r2SCAN+U+rVV10 gives CsMnRhCl6 (P312) an electron effective mass of 10.00 m₀.
r²SCAN gives W2Mo5 (R-3m, #166) a DOS(EF) (with SOC) of 0.49 per eV per atom.
r2SCAN+rVV10 shifted to the HSE06 gap predicts that AgHg5O6 (P-1, #2) has a n(0) of 2.57, an electronic part of the relative permittivity (εel) of 6.63, a RI at 589 nm of 2.76, an optical birefringence (λ → ∞) of 0.320, a birefringence at a wavelength of 589 nm of 0.452 and a photon energy at which the direct absorption coefficient reaches 1 μm⁻¹ of 1.66 eV.
r²SCAN gives Rb3IO5 (Cmcm, #63) an atomic volume of 19.4 Å³ per atom.
HSE06 gives MnSbTe (P3m1, #156) a theoretical bandgap of 0.00 eV.
r²SCAN predicts that Sc3Mn2IrGe3 (Amm2, #38) has a logarithmic derivative of the magnetic moment with respect to volume of 0.75 and a B of 110 GPa.
r²SCAN gives Ca2CuPdN2 (Pmmm) a closest Cu–N contact distance of 1.83 angstrom, a closest Pd–N contact distance of 1.91 angstrom and a closest Ca–N contact distance of 2.52 angstrom.
HSE06 gives K3SmF6 (P21/c) (remark: 4f levels left out) a theoretical lowest direct bandgap of 8.67 eV.
r²SCAN predicts that DyPtAs (P63/mmc, #194) has a DOS(EF) (with SOC) of 0.23 per eV per atom.
r2SCAN+rVV10 gives GaSbTe2 (R-3m, #166) an ε1 at 633 nm of -25 and an absorptive part ε2 of the complex permittivity for 633 nm light of 24.
r²SCAN predicts that ScCo2RhB (P4/mmm, #123) has an unscreened Drude ħω_p of 2.18 eV, an unscreened plasma energy (minimum over polarisation directions) of 1.68 eV, a lowest plasmon energy of 14.99 eV, a plasmonic quality factor −ε1/ε2 at 633 nm of 0.00, a solar absorptance at zero transmittance of 46 % and a visible transmittance T_vis at a film thickness of 10 nm of 22 %.
HSE06 gives Mn4GeS8 (F222, #22) a theoretical bandgap of 1.02 eV.
r2SCAN+rVV10 gives Cs3AcO3 (Imma) a per-atom electron population of the occupied Cs(5p) states of 5.9, an occupied Cs 5p band center relative to the valence band maximum of -8.72 eV, a per-atom electron population of the occupied Ac(6d) states of 1.3, an occupied Ac 6d band center relative to the valence band maximum of -1.56 eV, a per-atom electron population of the occupied Ac(5f) states of 0.5 and an occupied Ac 5f band center relative to the valence band maximum of -1.56 eV.
r2SCAN+rVV10 predicts that Y2ScTe (Amm2, #38) has an optical absorption per unit volume of a small spherical particle in water between 400 and 700 nm of 23 μm²/μm³ and an optical absorption per unit volume of a small spherical particle in water between 700 and 1350 nm of 5.8 μm²/μm³.
r²SCAN predicts that Nd3IrO7 (Pm, #6) has a mh at 2° to [001] of 2.1 m₀, a b-axis hole mass mh,b of 3.3 m₀ and a hole effective mass at 2° from the a* axis of 9.7 m₀.
r²SCAN predicts that TiNiCu (Pnma, #62) has a ρλ product along the least favorable axis of 23.6 ×10⁻¹⁶ Ω m².
r²SCAN predicts that LaCoN3 (P-1, #2) has a stiffness coefficient c11 of 155 GPa, a stiffness coefficient c12 of 56.1 GPa, a stiffness coefficient c13 of 77.3 GPa, a stiffness coefficient c22 of 177 GPa, a stiffness coefficient c23 of 47.2 GPa and a stiffness coefficient c33 of 107 GPa.
r2SCAN shifted to the HSE06 gap gives Ca6SnO8 (Fm-3m, #225) a n(0) of 1.79, an electronic part of the relative permittivity (εel) of 3.22, a RI at 589 nm of 1.82, an Abbe value of 42, a photon energy at which the direct absorption coefficient reaches 1 μm⁻¹ of 4.94 eV and a theoretical optical absorption onset relative to Eg of 0.03 eV.
r²SCAN predicts that EuRuRhGe2 (I-4m2, #119) has an ε1 at 633 nm of 3.2 and an absorptive part ε2 of the complex permittivity for 633 nm light of 16.
r2SCAN+rVV10 gives Sr6N2Po3 (I4/mmm, #139) an electron effective mass of 0.28 m₀.
r²SCAN gives CoIrSe6 (P-1, #2) an imaginary dielectric function ε2 (interband only) at 3 eV of 19 and an imaginary dielectric function ε2 (interband only) at 5 eV of 7.2.
r²SCAN predicts that Ti6Au2ON (Fm-3m, #225) has a reflectivity at 450 nm of 48 %, a reflectivity at 550 nm of 56 %, a reflectivity at 633 nm of 54 % and a reflectivity at 650 nm of 54 %.
r²SCAN gives La4Au3In (Pmm2, #25) a plasma energy ħω_p of 3.14 eV, a square root of the mean-square Fermi velocity of 3.70 ×10⁵ m/s, a ρ0λ product of 19.9 ×10⁻¹⁶ Ω m², a minimum unscreened plasma frequency of 2.16 eV, a highest plasma frequency ωp in any direction of 3.93 eV and a product of bulk resistivity and mean free path (ρ0λ) along the optimal axis of 13.4 ×10⁻¹⁶ Ω m².
r²SCAN predicts that Ca2ZnIn3 (Cm, #8) has a closest Zn–In contact distance of 2.72 angstrom, a nearest-neighbour spacing d(In–In) of 2.89 angstrom and a closest Ca–In contact distance of 3.27 angstrom.